First-principles data

tetragonal USbS (P4/nmm) by DFT (PBEsol) => unit-cell parameter a 3.997 Å, c 8.225 Å, D_calc 9.903 g cm⁻³, avg. NN distance r_NN 2.731 Å, minimum atomic pair distance r_min 2.684 Å [experiment: a = 3.937, c = 8.53 Å (ZrSiS type)]
TaWMo2N4 (C2) by r2SCAN meta-GGA => unit-cell parameter a 5.732 Å, lattice constant b 9.955 Å, c 2.886 Å
beta1-Cu3Al (Fm-3m), Bi substituting for Al, 12.5% Bi by r2SCAN meta-GGA => unit-cell parameter a 5.853 Å, average distance from the dopant site to its 8 nearest neighbors 2.663 Å, ΔV/V (per-atom volumes) 3.707 %
orthorhombic LaRhGe2 (Cmcm) by r2SCAN meta-GGA => unit-cell parameter a 4.401 Å, lattice constant b 17.28 Å, c 4.352 Å
ZrPd2Si2 (Cmc21) by r2SCAN meta-GGA => unit-cell parameter a 3.837 Å, lattice constant b 11.24 Å, c 7.341 Å
monoclinic BaHfWN4 (P21/m) by HSE06 hybrid DFT => unit-cell parameter a 5.727 Å, lattice constant b 5.878 Å, c 7.365 Å, D_calc 7.848 g cm⁻³, avg. NN distance r_NN 1.985 Å, β (conventional cell) 108.5 degrees
tetragonal Pd5GaP (P4/mmm), Al_{Ga} defect, 1 in 4 by r2SCAN meta-GGA => unit-cell parameter a 3.898 Å, c 6.786 Å, average distance from the dopant site to its 12 nearest neighbors 2.760 Å, ΔV/V (per-atom volumes) -0.158 %
3R graphite (C), S_{C} defect, 1 in 50 by r2SCAN+rVV10 => unit-cell parameter a 2.467 Å, c 10.27 Å, average distance from the dopant site to its 3 nearest neighbors 1.717 Å
rhombohedral Cd4ZnSTe4 (R3m), Sb_{Te} defect (site 1 of 4), 1 in 16 by r2SCAN meta-GGA => unit-cell parameter a 4.456 Å, c 55.33 Å, average distance from the dopant site to its 4 nearest neighbors 2.758 Å, ΔV/V (per-atom volumes) -0.301 %
Ni2B (I4/mcm), S substituting for B, 1 in 8 by r2SCAN meta-GGA => unit-cell parameter a 4.968 Å, c 4.306 Å, average distance from the dopant site to its 10 nearest neighbors 2.240 Å, ΔV/V (per-atom volumes) 3.880 %
trigonal NbMo2CrC2 (P3m1), Ti_{Nb} defect, 1 in 4 by r2SCAN meta-GGA => unit-cell parameter a 3.018 Å, c 9.212 Å, average distance from the dopant site to its 3 nearest neighbors 2.106 Å, ΔV/V (per-atom volumes) -0.769 %
cubic CsVCl6 (F-43m), Br_{Cl} defect, 1 in 24 by r2SCAN meta-GGA => unit-cell parameter a 10.20 Å, ⟨d_NN⟩ at the dopant site 2.439 Å, ΔV/V (per-atom volumes) 0.563 %
tetragonal YRu2Ga2C (P4/mmm) by r2SCAN meta-GGA => unit-cell parameter a 4.075 Å, c 5.502 Å
hexagonal Ni3C (P6322) by r2SCAN meta-GGA => unit-cell parameter a 4.541 Å, c 4.279 Å
trigonal CrTi2MoN4 (P3m1), Fe_{Cr} defect, 1 in 4 by DFT (PBEsol) => unit-cell parameter a 2.817 Å, c 10.72 Å, average distance from the dopant site to its 6 nearest neighbors 2.092 Å, ΔV/V (per-atom volumes) 0.678 %
orthorhombic CaAl2Te4 (Cccm), As_{Te} defect (site 2 of 2), 1 in 16 by r2SCAN meta-GGA => unit-cell parameter a 6.763 Å, lattice constant b 11.47 Å, c 11.44 Å, average distance from the dopant site to its 2 nearest neighbors 2.429 Å, ΔV/V (per-atom volumes) -1.685 %
Ca2RhAgN (P4/mmm), Zr substituting for Ca, 1 in 12 by r2SCAN meta-GGA => unit-cell parameter a 4.967 Å, c 3.814 Å, average distance from the dopant site to its 2 nearest neighbors 2.233 Å, ΔV/V (per-atom volumes) -1.676 %
La5Rh2Au (Fmmm), Pd substituting for Rh, 1 in 8 by DFT (PBEsol) => unit-cell parameter a 10.99 Å, lattice constant b 11.24 Å, c 13.70 Å, average distance from the dopant site to its 9 nearest neighbors 3.063 Å, ΔV/V (per-atom volumes) 0.203 %
LaFeIn5 (P4/mmm) by DFT (PBEsol) (remark: not the ground state) => unit-cell parameter a 4.617 Å, c 7.579 Å
LaAuSb (P63/mmc), Cd substituting for Sb, 1 in 12 by r2SCAN meta-GGA => unit-cell parameter a 4.692 Å, c 17.03 Å, average distance from the dopant site to its 3 nearest neighbors 2.702 Å, ΔV/V (per-atom volumes) -0.309 %
monoclinic InTeI (C2/m) by r2SCAN+D3(BJ) => unit-cell parameter a 15.81 Å, lattice constant b 4.401 Å, c 7.536 Å
trigonal Ba3CaRh2O9 (P-3m1), Co_{Rh} defect, 1 in 4 by DFT (PBEsol) => unit-cell parameter a 5.720 Å, c 7.079 Å, average distance from the dopant site to its 6 nearest neighbors 1.891 Å, ΔV/V (per-atom volumes) -1.707 %
orthorhombic Ta3B4 (Immm), Se_{B} defect (9-fold site), 1 in 20 by r2SCAN meta-GGA => unit-cell parameter a 3.191 Å, lattice constant b 3.314 Å, c 14.07 Å, average distance from the dopant site to its 2 nearest neighbors 2.174 Å, ΔV/V (per-atom volumes) 3.144 %
monoclinic PbTi3O7 (P21/m), Au_{Pb} defect, 1 in 4 by r2SCAN meta-GGA => unit-cell parameter a 6.582 Å, lattice constant b 3.765 Å, c 10.82 Å, average distance from the dopant site to its 5 nearest neighbors 2.275 Å, ΔV/V (per-atom volumes) -0.544 %